Simulation summary

As measured, YBiTe3 (Bi2Te2S type, R-3m) has a density of 6.78 g/cm³ (directly measured density).
Task: estimate the rev-vdW-DF2 result for YBiTe₃ in R3m.
Answer: density 6.61 g/cm³ and energy above competing phases 17 meV/atom

Task: estimate the r2SCAN meta-GGA result for BaSrAuBi in F-43m.
Answer: density 7.68 g/cm³, energy above competing phases 24 meV/atom and cohesive energy 3.38 eV/atom

Task: estimate the r2SCAN meta-GGA result for KAuH₃ in I4/mmm.
Answer: density 5.51 g/cm³, energy above competing phases -6 meV/atom and cohesive energy 2.49 eV/atom

In the lab, NaOH (Cmcm) shows a density of 2.03 g/cm³ and a cohesive energy of 999.75 kJ/mol, or 3.4539 eV per atom (enthalpy of atomisation at 298 K).
Q: What does DFT (PBE) give for NaOH in I4/m?
A: The density is 1.91 g/cm³, the energy above competing phases is 21 meV/atom and the cohesive energy is 3.46 eV/atom.